Simulation summary

At the MS2 level, Nb (Im-3m) (+2% biaxial strain in the (001) plane, other dimensions held) shows a DOS within ~0.2 eV of E_F of 1.633 states/eV per atom and a mean Fermi velocity ⟨v_F⟩ of 5.198 10⁵ m/s.
At the PBEsol level, Fe3Sn2Pb (P-6m2) shows a DOS within ~0.2 eV of E_F of 0.845 states/eV per atom, a spin polarization ratio near the Fermi energy of -16.96 %, a G_VRH of 53.16 GPa, an E_VRH of 135.1 GPa, a c11 of 184.4 GPa and a c12 of 86.75 GPa.
At the r2SCAN level, Cu3Au-type VIr3 shows a DOS within ~0.2 eV of E_F of 0.484 states/eV per atom, a mean Fermi velocity ⟨v_F⟩ of 5.198 10⁵ m/s, an intraband plasma frequency ω_p (isotropic average) of 5.582 eV and a bulk resistivity × MFP, directional mean of 10.75 10⁻¹⁶ Ω m².
According to PBEsol, Sc2O (P63mc) has a DOS within ~0.2 eV of E_F of 0.861 states/eV per atom.
At the PBEsol level, TaNb3AsSb3 (Pmm2) shows a DOS within ~0.2 eV of E_F of 0.244 states/eV per atom, a G_VRH of 67.76 GPa, an E_VRH of 176.5 GPa, a Poisson's ratio (Voigt–Reuss–Hill average) of 0.302, an isotropic aggregate V_P of 5.039 km/s and a transverse elastic wave velocity in the polycrystal of 2.683 km/s.
According to LDA, Cu3Si (I4/mmm) has a DOS within ~0.2 eV of E_F of 0.221 states/eV per atom and a mean Fermi velocity ⟨v_F⟩ of 9.137 10⁵ m/s.
At the SOGGA level, Al5P3NSb (R3m) shows a DOS within ~0.2 eV of E_F of 0.115 states/eV per atom.
At the WC level, TaVMn (Imma) shows a DOS within ~0.2 eV of E_F of 1.021 states/eV per atom.
According to PBEsol, La4CSeS2 (P2/m) (lattice fixed to that of Y4CSeS2) has a DOS within ~0.2 eV of E_F of 0.332 states/eV per atom.
According to r2SCAN, YGeS (P4/nmm) has a DOS within ~0.2 eV of E_F of 0.320 states/eV per atom, a G_VRH of 56.28 GPa, an E_VRH of 138.8 GPa, a c11 of 186.3 GPa, a c12 of 51.16 GPa and a c13 of 38.41 GPa.
At the LDA level, HfAl7 (Fm-3m) (lattice fixed to that of HfGa7) shows a DOS within ~0.2 eV of E_F of 0.541 states/eV per atom.
At the HSE12s level, Nb6Cr (C2/m) (+1% uniaxial deformation along [100]) shows a DOS within ~0.2 eV of E_F of 0.929 states/eV per atom, a strain energy of 0.638 meV per atom and a longitudinal stress in uniaxial tension (+) or compression (−) of 1.515 GPa.
According to PBEsol, VGaRu2 (P4/mmm) has a DOS within ~0.2 eV of E_F of 0.442 states/eV per atom, a mean Fermi velocity ⟨v_F⟩ of 3.551 10⁵ m/s, a G_VRH of 107.9 GPa, an E_VRH of 284.3 GPa, a c11 of 373.6 GPa and a c12 of 215.0 GPa.
According to HSE06, Au2CuSbSe4 (I-42m) (at a pressure of 1 GPa) has a DOS within ~0.2 eV of E_F of 0.045 states/eV per atom.
According to WC, SnPt2Se6 (P-3m1) (at a pressure of 8 GPa) has a DOS within ~0.2 eV of E_F of 0.227 states/eV per atom.
At the TASK level, SnGeTe3 (R-3) shows a DOS within ~0.2 eV of E_F of 0.322 states/eV per atom.
According to PBEsol, BaInAl (I4/mmm) has a DOS within ~0.2 eV of E_F of 0.556 states/eV per atom, a G_VRH of 19.85 GPa, an E_VRH of 48.37 GPa, a c11 of 53.11 GPa, a c12 of 23.57 GPa and a c13 of 13.25 GPa.
At the PBEsol level, Co2NbSi2 (I4/mmm) (biaxially strained by +0.8% in the (100) plane) shows a DOS within ~0.2 eV of E_F of 0.496 states/eV per atom, a strain energy of 1.891 meV per atom and an average in-plane normal stress (+ tensile, − compressive) of 3.027 GPa.
At the v2-sregTM level, WAs2 (C2/m) (+2.4% biaxial strain in the (010) plane) shows a DOS within ~0.2 eV of E_F of 0.420 states/eV per atom.
According to rev-vdW-DF2, WSn2S2Se4 (P3m1) has a DOS within ~0.2 eV of E_F of 0.267 states/eV per atom.
At the HSE06 level, NiCuIn (F-43m) shows a DOS within ~0.2 eV of E_F of 0.398 states/eV per atom, a mean Fermi velocity ⟨v_F⟩ of 9.619 10⁵ m/s, a G_VRH of 10.69 GPa, an E_VRH of 30.91 GPa, a c11 of 113.1 GPa and a c12 of 85.95 GPa.
According to LAK, Au2Ag2SnSb (I4mm) has a DOS within ~0.2 eV of E_F of 0.337 states/eV per atom.
According to PBEsol, La2GaNiB2N2 (P-4m2) has a DOS within ~0.2 eV of E_F of 0.332 states/eV per atom, a G_VRH of 82.30 GPa, an E_VRH of 209.5 GPa, a c11 of 239.1 GPa, a c12 of 128.5 GPa and a c13 of 89.48 GPa.
At the HSE03 level, YRu (P63/mmc) shows a DOS within ~0.2 eV of E_F of 0.372 states/eV per atom and a mean Fermi velocity ⟨v_F⟩ of 7.199 10⁵ m/s.